Simulation summary

HSE06 predicts that As on C's site next to Mg on C's site in C in Fd-3m (charge 0, spin 1/2, about C3v symmetry, nucleus: C with 4 C at 1.54 to 1.57 Å, 3.4 Å from the atom with the most spin, mean of 3 alike) has a smallest-magnitude principal component of the carbon-13 HFC tensor of 9.54 MHz, a ¹³C hyperfine tensor eigenvalue with the second-largest absolute value of 9.55 MHz, a ¹³C hyperfine tensor eigenvalue with the largest absolute value of 11.5 MHz and a core-polarization correction to the ¹³C Fermi-contact hyperfine coupling of -0.28 MHz.
HSE06 predicts that C on N's site next to O on N's site in BN in F-43m (charge +1, spin 1/2, about C1 symmetry, nucleus: C with 4 B at 1.53 to 1.72 Å, part of the defect and with the most spin) has a smallest-magnitude principal component of the carbon-13 HFC tensor of -31.1 MHz, a ¹³C hyperfine tensor eigenvalue with the second-largest absolute value of -31.3 MHz, a ¹³C hyperfine tensor eigenvalue with the largest absolute value of 95.1 MHz and a core-polarization correction to the ¹³C Fermi-contact hyperfine coupling of -46.4 MHz.
HSE06 gives a S_C-Ti_Si pair in 4H-SiC (4H polytype, charge 0, spin 1, on the quasi-cubic site of C and the quasi-cubic site of Si, about C3v symmetry, nucleus: C with 4 Si at 1.86 to 1.89 Å, 5.31 Å from the atom with the most spin, mean of 3 alike) a smallest-magnitude principal component of the carbon-13 HFC tensor of 3.35 MHz, a ¹³C hyperfine tensor eigenvalue with the second-largest absolute value of 3.36 MHz, a ¹³C hyperfine tensor eigenvalue with the largest absolute value of 4.53 MHz and a core-polarization correction to the ¹³C Fermi-contact hyperfine coupling of -0.20 MHz.